DFT results

GeSiN2O (space group P21) by PBE0@PBE → calculated smallest direct gap 5.913 eV
MgHg3ZnTe5 (space group Imm2) by DFT (r2SCAN) → calculated band gap 0.51 eV
Y2AlSi2 (space group Immm), gallium-on-silicon substitution (Ga_Si), 10% Ga-doped by r2SCAN+rVV10 → density of states within about 0.4 eV of the Fermi level 0.436 states/eV per atom
ScAlN2 (space group I41/amd) by DFT-PBEsol → lattice constant a 4.355 Å, lattice constant c 8.352 Å, density 4.191 g/cm³, mean distance to the nearest neighbour 2.037 Å, shortest distance between two atoms 1.990 Å
Ge3Si3N8 (space group R3), carbon-on-nitrogen substitution (C_N) (next to 3 Ge), 1 in every 16 substituted by DFT-PBE (remark: doubtful: it includes the strain energy of another functional's geometry) → substitution energy 2.29 eV
Bi2P2Te2S (space group P2/m) by DFT-PBE (remark: doubtful: it includes the strain energy of another functional's geometry) → formation energy 0.16 eV/atom
bismuth(III) iodide, two-dimensional (2D) nanosheet by DFT-PBE → ionization energy 6.61 eV
hexagonal niobium disilicide(0001) surface, 6.6 Å thick by DFT (LDA) → density of states within about 0.2 eV of the Fermi level 0.923 states/eV per atom
c-elemental silicon(111) surface, 12.6 Å thick hydrogen-passivated film by DFT (r2SCAN) → calculated smallest direct gap 2.072 eV; vs experimental value: bulk Si (diamond, Fd-3m): smallest direct gap 3.4 eV (approximate)
SnGeSb2Te5(010) surface (space group Cm), 6.2 Å thick by DFT-PBEsol → electron affinity 3.77 eV
Sn4As3 (space group R-3m), neutral Sn interstitial, 28-atom cell, Sn-rich by DFT (r2SCAN) (remark: doubtful) → formation energy 2.19 eV
ThCr2Si2-type BaRh2As2 by DFT-PBEsol → volume 20.8 Å³/atom
HfPtS4, sheet by DFT-PBEsol → ionization energy 5.98 eV
IrO2, (100) film, about 9 Å thick, with Se for the outermost O by DFT-PBEsol → density of states within about 0.2 eV of the Fermi level 0.641 states/eV per atom
2H-aluminium nitride(10-10) surface, 13.6 Å thick by optB86b-vdW → electron affinity 3.10 eV; vs experimental value: AlN (P63mc): electron affinity 1.9 eV
TaWN2 (space group Pmm2), neutral Ta vacancy, 32-atom cell, from the pure elements by PET-OMat-S (machine-learned potential) → formation energy 0.73 eV